DFT results

| formula | symmetry | theory | energy of formation [eV per atom] | observed |
|---|---|---|---|---|
| orthorhombic MgNiAl4 intermetallic | Pmma, orthorhombic | r2SCAN meta-GGA | -0.28 | - |
| orthorhombic Tl3WO7 (thallium tungsten oxide) | Cmcm, orthorhombic | r2SCAN meta-GGA | -1.33 | - |
| monoclinic C2H10Li2N2O8S2 | C2/c, monoclinic | r²SCAN+rVV10 | -1.07 | - |
| hexagonal La4TeS3 | P63/mmc, hexagonal | r²SCAN+rVV10 | -2.30 | - |
| orthorhombic UCoSi2 (uranium cobalt silicide) | Cmcm, orthorhombic | r2SCAN meta-GGA | -0.58 | - |
| La4SbTe2S | P2/m | r²SCAN+rVV10 | -1.91 | - |
| Sc4Pd7Ge6 | Im-3m | r2SCAN meta-GGA | -0.81 | - |
| La2Ag2SnSi | P3m1 | r2SCAN meta-GGA | -0.64 | - |
| LiSrEuTeO6 | Pc | r2SCAN meta-GGA | -2.37 | - |
| orthorhombic ScCo2Al10 intermetallic | Cmcm, orthorhombic | r2SCAN meta-GGA | -0.34 | - |
| rhombohedral Cs3Tm3NpS8 (cesium thulium neptunium sulfide) | R-3m, rhombohedral | r²SCAN+rVV10 | -2.12 | - |
| orthorhombic tungsten(VI) fluoride | - | r²SCAN+rVV10 | -2.91 | WF6 (phase not stated): formation enthalpy = -418.2 kcal/mol (solid, referred to 298 K, above its melting point) |
| cubic SmPt4In intermetallic | F-43m, cubic | r2SCAN meta-GGA | -0.89 | - |
| Mg3CdO4 | Pmmm | r2SCAN meta-GGA | -2.46 | - |
| triclinic Ag14Mg2Te9 (silver magnesium telluride) | P-1, triclinic | r²SCAN+rVV10 | -0.18 | - |
| LaBi3Fe4O12 | Pm | r²SCAN+U | -1.84 | - |
| K2Li4SbAs | Pmm2 | r2SCAN meta-GGA | -0.70 | - |
| β-Ni5LaH7 | - | r2SCAN meta-GGA | -0.24 | - |
| orthorhombic TlGdMnS3 (thallium gadolinium manganese sulfide) | Cmcm, orthorhombic | r²SCAN+rVV10 | -1.45 | - |
| orthorhombic ZrFe4Si2 (zirconium iron silicide) | Pnnm, orthorhombic | r2SCAN meta-GGA | -0.41 | - |
| orthorhombic ScMg2Au intermetallic | Cmcm, orthorhombic | r2SCAN meta-GGA | -0.46 | - |
| trigonal HfZr3Al8 intermetallic | P3m1, trigonal | r2SCAN meta-GGA | -0.58 | - |
| cubic RhAl2 intermetallic | Fd-3m, cubic | r2SCAN meta-GGA | -0.85 | - |
| cubic Ti3V intermetallic | Fm-3m, cubic | r2SCAN meta-GGA | -0.01 | - |
| TlHgIF2 | P21/m | r²SCAN+rVV10 | -1.34 | - |
| orthorhombic LiTl2SnBr5 (lithium thallium tin bromide) | Cmc21, orthorhombic | r²SCAN+rVV10 | -1.08 | - |
| Ti4Ni3Ir | R-3m | r2SCAN meta-GGA | -0.52 | - |
| tetragonal Al2CuIr2NiTi2 | P-4m2, tetragonal | r2SCAN meta-GGA | -0.80 | - |
| tetragonal La2RuPt3Ge4 (lanthanum ruthenium platinum germanide) | P-4m2, tetragonal | r2SCAN meta-GGA | -0.98 | - |
| CuAuAl2Te4 | Pmn21 | r²SCAN+rVV10 | -0.34 | - |
| tetragonal Ca2Ag4ZnAl3 intermetallic | P-4m2, tetragonal | r2SCAN meta-GGA | -0.22 | - |
| tetragonal Hf2Ni3Ag intermetallic | P4mm, tetragonal | r2SCAN meta-GGA | -0.31 | - |